- Sc at a Σ = 19 (116)[1-10] symmetric tilt GB in body-centred cubic Mo, 1 solute atom per 0.61 nm²: r²SCAN (remark: only its sign was checked against measurements) Rice-Wang change in the work of separation per solute atom (negative if embrittling) (solute left where the cleavage finds it) 0.40 eV, change in the work of separation per area (solute left where the cleavage finds it) 0.10 J/m²